Computed values

CH3C(O)2CHC(CH2)O* + O* -> CH3C(O)2CHC(CH)O* + OH* on Ir (100)
functional: harmonic transition-state theory on rev-vdW-DF2
remark: this method missed its lab check on barriers
base-10 logarithm of the per-site forward rate constant in s⁻¹ at 200 °C and unit coverages: 1.4
base-10 logarithm of the per-site forward rate constant in s⁻¹ at 300 °C and unit coverages: 3.4
base-10 logarithm of the per-site forward rate constant in s⁻¹ at 400 °C and unit coverages: 4.8
log10 of the reverse reaction rate per site in s⁻¹ at unit coverages and 300 °C: 2.8

reaction AlH3(N(CH3)3)* → AlH3* + N(CH3)3* on Al/Co-terminated CoAl(110) precovered with 6.6 Cl per nm², A = 0.91 nm²
functional: harmonic transition-state theory on rev-vdW-DF2
remark: this method missed its lab check on clean surfaces' barriers; the layer rearranges into a higher form than its reference, and a lower one may exist; no saddle was found on the path; may be too fast, as any rise to the separated fragments isn't counted
log10 of the rate constant of the forward reaction in s⁻¹ at 200 °C: 6.2
log10 of the rate constant of the forward reaction in s⁻¹ at 300 °C: 8.0
log10 of the rate constant of the forward reaction in s⁻¹ at 400 °C: 9.2

SiHBr3* scission to SiBr3* + H* on Si-terminated ZrSi2 (021) (axis convention c < a < b)
functional: harmonic transition-state theory on RPBE//rev-vdW-DF2
remark: the reactant is unbound in this method, so this means little
log10 of the rate constant of the forward reaction in s⁻¹ at 200 °C: 10.3
log10 of the rate constant of the forward reaction in s⁻¹ at 300 °C: 10.7
log10 of the rate constant of the forward reaction in s⁻¹ at 400 °C: 10.9

H2O* dissociation to OH* and H* on the Ru(0001) surface at a Cp precoverage of 1.9 nm⁻², A = 1.59 nm²
functional: harmonic transition-state theory on rev-vdW-DF2
remark: this method missed its lab check on clean surfaces' barriers
log10 of the rate constant of the forward reaction in s⁻¹ at 200 °C: 7.6
log10 of the rate constant of the forward reaction in s⁻¹ at 300 °C: 8.5
log10 of the rate constant of the forward reaction in s⁻¹ at 400 °C: 9.1
log10 of the reverse reaction rate per site in s⁻¹ at unit coverages and 300 °C: 3.5

reaction Al(acac)(CH3)2* → Al(acac)(CH3)* + CH3* on Al/Cu-terminated θ-CuAl2(101), acac: acetylacetonate
functional: harmonic transition-state theory on r2SCAN+rVV10//rev-vdW-DF2
remark: the same calculation in rev-vdW-DF2 missed its lab check on barriers
log10 of the rate constant of the forward reaction in s⁻¹ at 200 °C: 6.2
log10 of the rate constant of the forward reaction in s⁻¹ at 300 °C: 7.3
log10 of the rate constant of the forward reaction in s⁻¹ at 400 °C: 8.0
log10 of the reverse reaction rate per site in s⁻¹ at unit coverages and 300 °C: 1.4
common logarithm of the reaction probability per molecule striking the surface from the gas at 300 °C: -1.5

decomposition of CH3CHC* to CH2CHC* and H* on the Sc/Si-terminated (010) surface of ScSi indexed with c < a < b
functional: harmonic transition-state theory on RPBE//rev-vdW-DF2
log10 of the rate constant of the forward reaction in s⁻¹ at 200 °C: 4.6
log10 of the rate constant of the forward reaction in s⁻¹ at 300 °C: 6.1
log10 of the rate constant of the forward reaction in s⁻¹ at 400 °C: 7.2
log10 of the reverse reaction rate per site in s⁻¹ at unit coverages and 300 °C: 5.0

surface reaction SiF2CH3_ads → CH3_ads + SiF2_ads over Pt(111)
functional: harmonic transition-state theory on r2SCAN+rVV10//rev-vdW-DF2
remark: the same calculation in rev-vdW-DF2 missed its lab check on barriers
log10 of the rate constant of the forward reaction in s⁻¹ at 200 °C: 8.1
log10 of the rate constant of the forward reaction in s⁻¹ at 300 °C: 8.9
log10 of the rate constant of the forward reaction in s⁻¹ at 400 °C: 9.4
log10 of the reverse reaction rate per site in s⁻¹ at unit coverages and 300 °C: 4.0

CH2NH2* → CH2NH* + H* on the Al-terminated Ni2Al3(10-11) surface
functional: harmonic transition-state theory on rev-vdW-DF2
remark: this method missed its lab check on barriers
log10 of the rate constant of the forward reaction in s⁻¹ at 200 °C: 4.3
log10 of the rate constant of the forward reaction in s⁻¹ at 300 °C: 5.9
log10 of the rate constant of the forward reaction in s⁻¹ at 400 °C: 7.0
log10 of the reverse reaction rate per site in s⁻¹ at unit coverages and 300 °C: 1.6

elementary step CH2CCH* → CHCCH* + H* at the N/Ti-terminated (100) surface of TiN
functional: harmonic transition-state theory on RPBE//rev-vdW-DF2
log10 of the rate constant of the forward reaction in s⁻¹ at 200 °C: -7.1
log10 of the rate constant of the forward reaction in s⁻¹ at 300 °C: -3.6
log10 of the rate constant of the forward reaction in s⁻¹ at 400 °C: -1.2
log10 of the reverse reaction rate per site in s⁻¹ at unit coverages and 300 °C: 6.7

reaction OH* → H* + O* on Si-terminated Mo3Si(110) precovered with 17.7 Si per nm², A = 1.35 nm²
functional: harmonic transition-state theory on optB88-vdW//rev-vdW-DF2
remark: the same calculation in rev-vdW-DF2 missed its lab check on clean surfaces' barriers; the search may have missed a lower arrangement of the layer; the barrier may be too low, as DFT didn't follow the whole path
log10 of the rate constant of the forward reaction in s⁻¹ at 200 °C: 5.4
log10 of the rate constant of the forward reaction in s⁻¹ at 300 °C: 6.7
log10 of the rate constant of the forward reaction in s⁻¹ at 400 °C: 7.6

dissociation of adsorbed NiCl2 into adsorbed NiCl and Cl on CH3CH(CH2)CH3-precovered Al/Ni-terminated NiAl(110) (3.2 CH3CH(CH2)CH3/nm²), A = 0.94 nm²
functional: harmonic transition-state theory on optB88-vdW//rev-vdW-DF2
remark: the same calculation in rev-vdW-DF2 missed its lab check on clean surfaces' barriers; it may split as it lands
log10 of the rate constant of the forward reaction in s⁻¹ at 200 °C: 8.5
log10 of the rate constant of the forward reaction in s⁻¹ at 300 °C: 9.3
log10 of the rate constant of the forward reaction in s⁻¹ at 400 °C: 9.9

reaction Rh(EtCp)(chd)* → Rh(cyclo[C(CHCH3)CHCHCHCH])(chd)* + H* on Rh(211) precovered with 7.9 NH per nm², 1.78 nm² cell, chd: 1,3-cyclohexadiene
functional: harmonic transition-state theory on optB88-vdW//rev-vdW-DF2
remark: the same calculation in rev-vdW-DF2 missed its lab check on clean surfaces' barriers; may be too fast, as any rise to the separated fragments isn't counted
log10 of the rate constant of the forward reaction in s⁻¹ at 200 °C: -2.2
log10 of the rate constant of the forward reaction in s⁻¹ at 300 °C: 0.3
log10 of the rate constant of the forward reaction in s⁻¹ at 400 °C: 2.1
decadic logarithm of the reactive sticking coefficient at 300 °C in the absence of blocking by the layer: -7.4